First-principles data

| Compound | Case | Functional | Remark | Result |
|---|---|---|---|---|
| isolated neutral Mg–Zn diatomic system | lowest electronic state found, head-on collision, by centre-of-mass energy | scalar-relativistic PBE0 | not checked against measurements | turning-point distance for a collision energy of 1 eV 2.249 Å; turning-point distance for a collision energy of 3 eV 1.914 Å; turning-point distance for a collision energy of 10 eV 1.500 Å; turning-point distance for a collision energy of 30 eV 1.165 Å; turning-point distance for a collision energy of 100 eV 0.886 Å; turning-point distance for a collision energy of 300 eV 0.666 Å |
| an isolated pair of neutral Mo and Cd atoms | lowest electronic state found, head-on collision, by centre-of-mass energy | scalar-relativistic r²SCAN | not checked against measurements | turning-point distance for a collision energy of 1000 eV 0.697 Å; turning-point distance for a collision energy of 3000 eV 0.4947 Å |
| isolated neutral Sc–Ir diatomic system | lowest electronic state found, head-on collision, by centre-of-mass energy | scalar-relativistic CCSD(T) | not checked against measurements; lacks spin-orbit coupling, which matters here | turning-point distance for a collision energy of 1 eV 1.586 Å; turning-point distance for a collision energy of 3 eV 1.541 Å; turning-point distance for a collision energy of 10 eV 1.436 Å; turning-point distance for a collision energy of 30 eV 1.279 Å; turning-point distance for a collision energy of 100 eV 1.059 Å |
| isolated neutral Cs–Tl diatomic system | lowest electronic state found, head-on collision, by centre-of-mass energy | scalar-relativistic r²SCAN | not checked against measurements; lacks spin-orbit coupling, which matters here | turning-point distance for a collision energy of 1 eV 2.539 Å; turning-point distance for a collision energy of 3 eV 2.308 Å; turning-point distance for a collision energy of 10 eV 1.980 Å; turning-point distance for a collision energy of 30 eV 1.660 Å; turning-point distance for a collision energy of 100 eV 1.325 Å |